Compound  Space group  Theory  Elastic stiffness coefficient c44 [GPa]  νH  vL (polycrystal) [km/s]  vt (polycrystal) [km/s]  Debye temperature ΘD from the average sound velocity [K]
CuTl5  P4/mmm, #123  SevenNet-0 (machine-learned potential)  1.88  0.463  1.737  0.455  51.24